Calculated properties

Within r²SCAN, the Zn3Be2Se5(11-20) surface (space group R3m) (7.7 Å film) is found to have a surface energy of 0.38 J/m².